Q: What does DFT-r2SCAN give for ScCoRuSi2 (I-4m2)?
A: The CIELAB lightness is 73, the colour parameter a* is 4, the b* is 3 and the chroma C* is 5.

Q: What does DFT-r2SCAN give for Co2PdPt3 (P4/mmm)?
A: The CIELAB lightness is 86, the colour parameter a* is 0.00, the b* is 3 and the chroma C* is 3.

Task: estimate the DFT-r2SCAN result for LaY2Rh2 (Cmcm).
Answer: CIELAB lightness 76, colour parameter a* 1, b* 0.00 and chroma C* 1

Q: What does DFT-r2SCAN give for Sr2Ni4GeP3 (P-4m2)?
A: The CIELAB lightness is 73, the colour parameter a* is 2, the b* is 17 and the chroma C* is 17.

Q: What does DFT-r2SCAN give for MnNi6Rh (P4/mmm)?
A: The CIELAB lightness is 84, the colour parameter a* is 0.00, the b* is 1 and the chroma C* is 1.

Task: estimate the DFT-r2SCAN result for Y3Mg3CuAuGa (P-6).
Answer: CIELAB lightness 84, colour parameter a* -5, b* 7 and chroma C* 9

Task: estimate the DFT-r2SCAN result for CoMnN2 (I-42d).
Answer: CIELAB lightness 77, colour parameter a* 2, b* 1 and chroma C* 2

Q: What does DFT-r2SCAN give for La2Ni4PdAs3 (P-4m2)?
A: The CIELAB lightness is 74, the colour parameter a* is 1, the b* is 3 and the chroma C* is 3.

Q: What does DFT-r2SCAN give for TiPd9Te2 (P4/mmm)?
A: The CIELAB lightness is 82, the colour parameter a* is 1, the b* is 5 and the chroma C* is 5.

Q: What does DFT-r2SCAN give for CaMg4Au2 (P42/mnm)?
A: The CIELAB lightness is 91, the colour parameter a* is -2, the b* is 2 and the chroma C* is 3.

Q: What does DFT-r2SCAN give for HfTiMoAl (P4mm)?
A: The CIELAB lightness is 79, the colour parameter a* is -2, the b* is 0.00 and the chroma C* is 2.

Task: estimate the DFT-r2SCAN result for IrZn6 (Cmmm).
Answer: CIELAB lightness 73, colour parameter a* 2, b* -1 and chroma C* 2

Q: What does DFT-r2SCAN give for Pd4CuSb2 (P4/mmm)?
A: The CIELAB lightness is 72, the colour parameter a* is 8, the b* is 18 and the chroma C* is 19.

Task: estimate the DFT-r2SCAN result for V2MoCr (P4/mmm).
Answer: CIELAB lightness 82, colour parameter a* -2, b* 0.00 and chroma C* 2

Q: What does DFT-r2SCAN give for Sr2Au3Al5 (Ibam)?
A: The CIELAB lightness is 82, the colour parameter a* is -4, the b* is 12 and the chroma C* is 12.

Q: What does r²SCAN+rVV10 give for AlGeTe3 (Cmc21)?
A: The CIELAB lightness is 66, the colour parameter a* is -3, the b* is -8 and the chroma C* is 9.